{"compound": "AGS", "space_group": "I-42d, no. 122", "system": "in the AgGaSe2 lattice", "method": "HSE06@PBE", "calculated E_g [eV]": 1.70, "lab value": "unstrained AgGaS2 (I-42d): band gap = 2.62 eV (298 K)"}